Calculated properties

We ran optB88-vdW//r²SCAN+rVV10 on the reaction Ru(EtCp)* + H2 → RuH(EtCp)* + H* (with that H on an atom that held the fragment) on amorphous Si3N4 with 4.3 NH2 and 4.3 NH per nm², carrying the product of N-H* + Ru(EtCp)(NC4H4) → N-Ru(EtCp)* + pyrrole (1.16 nm² surface unit cell) (remark: not checked against measurements; its edge-sharing tetrahedra may be unusually reactive; one patch of a glass that a learned potential made; the precursor's own reaction is doubtful; the slab has a lower form) and found that its reaction energy (from the separated reactants to the adsorbed products) is -0.14 eV.
We ran r²SCAN+rVV10 on the reaction OMe* + MoOCl4 → Cl* + MoOCl3(OMe) on α-cristobalite SiO2(101) with 4.9 OCH3 per nm² (1.63 nm² cell) (remark: not checked against measurements) and found that its reaction energy (from the separated reactants to the adsorbed products) is -0.36 eV, its reaction energy (from the separated reactants to the separated products) is 0.06 eV and its desorption energy of the gaseous product is 0.42 eV.